formula & case & functional & min. optical phonon freq. at Γ (imag. as negative) [1/cm] & mean high-frequency relative permittivity & mean long-wavelength refractive index & n$_e$ − n$_o$ & experimental value \\
\hline
rock-salt NaBr & -3.6% biaxial strain in (001), no Poisson relaxation & GGA-PBEsol & 129.5 & 3.023 & 1.739 & 0.003 & unstrained NaBr (Fm-3m): refractive index = 1.609 (at 5000 nm); unstrained NaBr (NaCl structure, Fm-3m): electronic permittivity = 2.6 (290 K) \\